## intermetallic MnNiAl$_{2}$ in P4/mmm, (110) surface, 9.9 Å thin film
GGA-PBEsol results
remark: doubtful: it includes the strain energy of another functional's geometry
surface formation energy: 2.03 J/m²